Calculated properties

We ran HSE06 on the (11$\bar{2}$0) surface plane of trigonal TaVN in P3m1 (6.0 Å thin film) (remark: doubtful: it includes the strain energy of another functional's geometry) and found that its surface formation energy is 3.0 J m-2. We ran r²SCAN on the (10$\bar{1}$1) surface plane of trigonal BaCa$_2$P$_2$ in P$\bar{3}$m1 (7.2 Å thin film) and found that its surface formation energy is 0.5 J m-2. When the (001) surface of Pd2InSb in P21/c (9.2 Å film) is calculated with HSE06 (remark: doubtful: it includes the strain energy of another functional's geometry), the surface formation energy is 1.2 J m-2. When the (100) surface plane of tetragonal Y$_3$Fe$_2$B$_2$N$_3$ in I4/mmm (6.8 Å thin film) is calculated with LDA (remark: doubtful: it includes the strain energy of another functional's geometry), the surface formation energy is 2.7 J m-2. We ran EAM (force field) on the (110) surface plane of tetragonal Ti$_2$Fe in I4/mmm (8.3 Å thin film) and found that its surface formation energy is 1.6 J m-2. We ran HISS on the (11$\bar{2}$0) surface plane of hexagonal TiNbMo$_2$N$_4$ in P$\bar{6}$m2 (5.7 Å thin film) (remark: doubtful: it includes the strain energy of another functional's geometry) and found that its surface formation energy is 2.6 J m-2. When the (110) surface plane of tetragonal Ir$_5$CoAl$_4$ in P4/mmm (4.2 Å thin film) is calculated with PBEsol, the surface formation energy is 2.4 J m-2. When the (100) surface plane of tetragonal U$_2$Ir$_2$In in P4/mbm (7.6 Å thin film) is calculated with r²SCAN (remark: doubtful: it includes the strain energy of another functional's geometry), the surface formation energy is 1.7 J m-2. We ran HSE06 on the (001) surface plane of CrB-type YSi in Cmcm (22.8 Å thin film) (remark: doubtful: it includes the strain energy of another functional's geometry) and found that its surface formation energy is 1.3 J m-2. When the (11$\bar{2}$0) surface plane of trigonal CuSnSb in P3m1 (4.0 Å thin film) is calculated with PBEsol, the surface formation energy is 0.6 J m-2. When the (10$\bar{1}$0) surface plane of hexagonal Sc$_6$ZnBi$_2$ in P$\bar{6}$2m (13.5 Å thin film) is calculated with LDA (remark: doubtful: it includes the strain energy of another functional's geometry), the surface formation energy is 1.1 J m-2. When the (001) surface plane of monoclinic Ni$_6$AuZn$_5$ in P2/m (18.7 Å thin film) is calculated with r2SCAN+rVV10 (remark: doubtful: the cell's symmetry or starting geometry may have kept it from a lower structure), the surface formation energy is 2.0 J m-2. We ran r²SCAN on the (10-11) surface of Ir2Cu3 in R-3m (6.9 Å film) and found that its surface formation energy is 2.3 J m-2. We ran vdW-DF2 on the (100) surface plane of tetragonal Cu$_2$InAlSe$_4$ in I$\bar{4}$2m (14.2 Å thin film) (remark: doubtful: it includes the strain energy of another functional's geometry) and found that its surface formation energy is 0.5 J m-2. When the (100) surface plane of tetragonal SrAuP in I$\bar{4}$m2 (4.3 Å thin film) is calculated with PBEsol, the surface formation energy is 0.9 J m-2. We ran HSE06 on the (100) surface of CaCu2Al2 in I4/mmm (6.2 Å film) (remark: doubtful: it includes the strain energy of another functional's geometry) and found that its surface formation energy is 1.1 J m-2. When the (010) surface plane of monoclinic MgAg$_5$Ga$_6$ in C2/m (13.2 Å thin film) is calculated with HISS (remark: doubtful: it includes the strain energy of another functional's geometry), the surface formation energy is 0.7 J m-2. We ran r2SCAN+D3(BJ)-ATM+SOC on the (010) surface of Sc3InN4 in Pmmn (11.3 Å film) and found that its surface formation energy is 1.4 J m-2. We ran PBEsol on the (100) surface plane of tetragonal TaRuRhGe in I$\bar{4}$m2 (8.0 Å thin film) and found that its surface formation energy is 2.6 J m-2. We ran PBEsol on the (11$\bar{2}$0) surface plane of trigonal MgPbSnS$_3$ in P3m1 (5.9 Å thin film) and found that its surface formation energy is 0.6 J m-2. When the (11$\bar{2}$0) surface plane of trigonal RuCoCu$_2$Al$_6$ in P3m1 (8.2 Å thin film) is calculated with MACE-MPA-0 (machine-learned potential), the surface formation energy is 1.4 J m-2. When the (11$\bar{2}$0) surface plane of rhombohedral perovskite BaCeO$_3$ (12.5 Å thin film) is calculated with PBEsol, the surface formation energy is 0.8 J m-2. We ran HSE06 on the (100) surface plane of orthorhombic BaInAs in Pnma (7.8 Å thin film) (remark: doubtful: it includes the strain energy of another functional's geometry) and found that its surface formation energy is 0.7 J m-2. We ran PBEsol on the (001) surface plane of orthorhombic Ba$_2$SnBi$_2$ in Immm (10.2 Å thin film) and found that its surface formation energy is 0.7 J m-2. We ran r²SCAN on the (100) surface plane of tetragonal KLi$_2$F$_3$ in I4/mmm (3.8 Å thin film) and found that its surface formation energy is 0.5 J m-2. When the (110) surface plane of monoclinic Ca$_3$Au$_4$Ge$_2$ in C2/m (8.2 Å thin film) is calculated with HSE06 (remark: doubtful: it includes the strain energy of another functional's geometry), the surface formation energy is 0.9 J m-2. We ran PET-MAD-S 1.6 (machine-learned potential) on the (111) surface of Ti3Ga in Pm-3m (6.9 Å film) and found that its surface formation energy is 2.1 J m-2. When the (100) surface of NbWMo3 in I4mm (11.1 Å film) is calculated with HSE06 (remark: doubtful: it includes the strain energy of another functional's geometry), the surface formation energy is 3.8 J m-2. When the (010) surface plane of orthorhombic Hf$_2$Zr$_2$NbN$_5$ in Imm2 (9.0 Å thin film) is calculated with PBEsol, the surface formation energy is 1.6 J m-2. When the (100) surface plane of monoclinic Ba$_2$In$_3$Bi$_2$ in C2/m (17.3 Å thin film) is calculated with HSE12s (remark: doubtful: it includes the strain energy of another functional's geometry), the surface formation energy is 0.4 J m-2. We ran SevenNet-0 (machine-learned potential) on the (110) surface of BeO in F-43m (8.1 Å film) and found that its surface formation energy is 1.3 J m-2. We ran PBEsol on the (11-20) surface of BaCa2Mg2In2 in R-3m (10.2 Å film) and found that its surface formation energy is 0.7 J m-2.